Computed values

crystal  space group  method  result
ordered Zr$_{0.5}$Ti$_{0.5}$Zn$_{5}$  C2/m  r²SCAN  mean distance from Zr to its 12 nearest neighbours 2.827 Å; mean distance from Ti to its 12 nearest neighbours 2.777 Å
Zr$_{2}$TiAg$_{3}$Zn$_{3}$In$_{3}$  Cmm2  GGA-PBEsol  mean distance from Zr to its 12 nearest neighbours 2.993 Å